DFT results

Ti$_2$WZn (P4/mmm) by r2SCAN meta-GGA → calculated band gap with spin-orbit coupling 0.00 eV
LaSbTe (I4/mmm) by HSE06 hybrid DFT → calculated band gap with spin-orbit coupling 0.00 eV
Sc$_2$Pt$_2$Ga (C2/c) by r2SCAN meta-GGA → calculated band gap with spin-orbit coupling 0.00 eV
TaCoNiGa (F$\bar{4}$3m) by r2SCAN meta-GGA → calculated band gap with spin-orbit coupling 0.00 eV
Ho$_{12}$Pt$_7$In (I4/mcm) by r2SCAN meta-GGA (remark: 4f levels left out) → calculated band gap with spin-orbit coupling 0.00 eV
Y$_8$PTe$_4$S$_3$ (R$\bar{3}$m) by r2SCAN+rVV10 → calculated band gap with spin-orbit coupling 0.00 eV
Ca3AlTi2Si3O14F (P-1) by HSE06 hybrid DFT → calculated band gap with spin-orbit coupling 4.79 eV
Ca$_2$C$_2$At (C2/c) by r2SCAN meta-GGA → calculated band gap with spin-orbit coupling 0.00 eV
PbCePdS$_3$ (P2$_1$/m) by r2SCAN meta-GGA → calculated band gap with spin-orbit coupling 0.00 eV
AuSn$_2$Te (R$\bar{3}$m) by r2SCAN+rVV10 → calculated band gap with spin-orbit coupling 0.00 eV
Y$_6$Si$_2$PTe$_3$ (C2/m) by r2SCAN+rVV10 → calculated band gap with spin-orbit coupling 0.00 eV
Ag$_2$TeO$_4$ (Fddd) by r2SCAN meta-GGA → calculated band gap with spin-orbit coupling 0.00 eV